| crystal | symmetry | theory | enthalpy of mixing ΔH_mix from the R-3m end members Cs4SnGeCl12 and Cs4SnGeI12 [meV atom⁻¹] |
|---|---|---|---|
| monoclinic ordered Cs2Sn0.5Ge0.5I5.5Cl0.5 | Cm, monoclinic | r²SCAN | 6.419 |